[HSE06] BaCo2Si (space group P63/mmc): magnetic moment = 0.89 Bohr magnetons per atom
[optPBE-vdW] Co₄Pt₃Mn₂ intermetallic (space group No. 12): magnetic moment = 1.46 Bohr magnetons per atom
[rVV10] SiMnSe₄ (space group No. 12), (100) in-plane biaxial strain of +0.5%: magnetic moment = 0.46 Bohr magnetons per atom
[LDA] FeIr₂ intermetallic (space group No. 164), 120° spin-spiral state: magnetic moment = 0.00 Bohr magnetons per atom
[r2SCAN] Sc₂CrNi₉ intermetallic (space group No. 123), under uniaxial strain of +1% in the [001] direction: magnetic moment = 0.08 Bohr magnetons per atom
[HSE06] iron cobalt silicide FeCoSi (space group No. 156): magnetic moment = 1.05 Bohr magnetons per atom
[r2SCAN] Cr₂Ru₃Rh₃Hg₄ intermetallic (space group No. 47), in the Cr₂Ru₃Rh₃Zn₄ lattice (remark: doubtful): magnetic moment = 0.38 Bohr magnetons per atom
[BEEF-vdW] Mo₂Ag₂NiAl₃ intermetallic (space group No. 99): magnetic moment = 0.18 Bohr magnetons per atom